First-principles data

monoclinic Ga4SrO7 (space group C2/c, No. 15) was studied in HSE06, where its computed widest gap in the density of states around EF equals 4.345 eV and its computed HOMO-LUMO gap equals 4.345 eV. S substituting for Te in K3TeH (space group Pm-3m) (1 in 8) was studied in HSE06, where its computed widest gap in the density of states around EF equals 3.904 eV and its computed HOMO-LUMO gap equals 3.904 eV. Within rVV10, triclinic Mo2SSeTe2 (space group P1, No. 1) is found to have a computed widest gap in the density of states around EF of 0.581 eV and a computed HOMO-LUMO gap of 0.581 eV. Within HSE06, a selenium-on-astatine substitution (Se_At) (2-fold site) in a sheet of LaAt3 (1 in 24) is found to have a computed widest gap in the density of states around EF of 2.449 eV and a computed HOMO-LUMO gap of 0.000 eV. Within r²SCAN, monoclinic Al6AsP5 (space group Cm, No. 8) is found to have a computed widest gap in the density of states around EF of 1.868 eV and a computed HOMO-LUMO gap of 1.868 eV. An indium-on-mercury substitution (In_Hg) (site 2 of 2) in orthorhombic HgCuSeBr (space group Pmma, No. 51) (1 in 8) was studied in r²SCAN, where its computed widest gap in the density of states around EF equals 0.467 eV and its computed HOMO-LUMO gap equals 0.000 eV. A selenium-on-arsenic substitution (Se_As) in orthorhombic Al8P6AsSb (space group Amm2, No. 38) (1 in 4) was studied in r²SCAN, where its computed widest gap in the density of states around EF equals 1.268 eV and its computed HOMO-LUMO gap equals 0.000 eV. Within r²SCAN, a platinum-on-boron substitution (Pt_B) in cubic AgBC4N4 (space group P-43m, No. 215) (1 in 4) is found to have a computed widest gap in the density of states around EF of 3.736 eV and a computed HOMO-LUMO gap of 0.000 eV.